DFT results

crystal & system & functional & remark & result \\
\hline
F⁻-induced Si–Ge bond scission in the SiGe model cluster Si(GeH$_3$)$_3$-GeH$_3$ in water & 3 further explicit waters, etchant at 1 mol/L, associative path & ωB97M-V/SMD//B3LYP-D4 & this method missed its lab check; no saddle was found, so a constrained structure stands in for it & Gibbs free energy of TS2 (Si–Ge bond cleavage) relative to the separated reactants at 25 °C 91.0 kJ mol⁻¹ \\
the aqueous cleavage of the Si-O bond of Si(OH)3-OSiH3 (a cluster model of SiO2) by NH2OH (by its O) & 3 further explicit waters, etchant at 1 mol/L, associative path & ωB97M-V/C-PCM//B3LYP-D4 & this method missed its lab check; in ωB97M-V/SMD it lies below a neighboring minimum, so is no barrier from that side & Gibbs free energy of the second transition state (H transfer) relative to the separated reactants at 25 °C 88.2 kJ mol⁻¹; TS3 free energy vs. free reactants (Si-O bond rupture, 25 °C) 84.9 kJ mol⁻¹ \\
aqueous cleavage of the P-O bond of [PH(O)2-OPH(O)2]²⁻ by water & 3 further explicit waters, in pure water, associative path & ωB97M-V/C-PCM//B3LYP-D4 & this method missed its lab check; in ωB97M-V/SMD it lies below a neighboring minimum, so is no barrier from that side; continuum solvation is poor at so high a charge & Gibbs free energy of TS2 (P–O bond cleavage) relative to the separated reactants at 25 °C 97.4 kJ mol⁻¹ \\
Si–O bond rupture in Si(OH)$_3$-OH on reaction with NH$_3$ in aqueous medium & 3 further explicit waters, etchant at 1 mol/L, associative path & r2SCAN-D4/SMD//B3LYP-D4 & this method missed its lab check; in ωB97M-V/SMD it lies below a neighboring minimum, so is no barrier from that side & Gibbs free energy of TS2 (2 H transfers) relative to the separated reactants at 25 °C 84.4 kJ mol⁻¹; ΔG(isolated reactants → TS3) at 25 °C with Si-O bond breaking and H transfer in TS3 92.7 kJ mol⁻¹ \\
aqueous Si-Si cleavage reaction between HF and the Si(SiH$_3$)$_2$F-SiH$_3$ cluster model of silicon & 3 further explicit waters, etchant at 1 mol/L, associative path & PBE0-D3(BJ)/SMD//B3LYP-D4 & this method missed its lab check; the vibrations don't confirm a saddle & TS2 free energy referenced to the infinitely separated reactants (Si–Si bond rupture and H transfer, 25 °C) 95.5 kJ mol⁻¹ \\
the aqueous oxidation of the Si-C bond of Si(OH)3-CH3 (a cluster model of a low-k organosilicate) by peracetic acid & 3 further explicit waters, etchant at 1 mol/L, multistep oxidation & ωB97M-V/C-PCM//B3LYP-D4 & this method missed its lab check; probably too high, as this functional overestimates saddles with a long O-O bond & Gibbs energy of the second transition state relative to the separated reactants (C-O forms, Si-C breaks, O-O breaks and H transfer, 25 °C) 171.7 kJ/mol \\
Si–N bond cleavage by aqueous HF$_2$⁻ in the silicon nitride cluster model Si(NH$_2$)$_3$-NHSi(NH$_2$)$_3$ & 3 further explicit waters, etchant at 1 mol/L, associative path & r2SCAN-D4/SMD//B3LYP-D4 & this method missed its lab check; in ωB97M-V/SMD it lies below a neighboring minimum, so is no barrier from that side & Gibbs free energy of the second transition state (H transfer) relative to the separated reactants at 25 °C 5.7 kJ mol⁻¹ \\
the aqueous cleavage of the Ge-S bond of GeH2(OH)-SGeH3 (a cluster model of GeS2) by OH⁻ & 3 further explicit waters, etchant at 1 mol/L, associative path & ωB97M-V/SMD//B3LYP-D4 & this method missed its lab check; no saddle was found, so a constrained structure stands in for it & Gibbs free energy of TS2 (Ge–S bond cleavage) relative to the separated reactants at 25 °C 36.5 kJ mol⁻¹ \\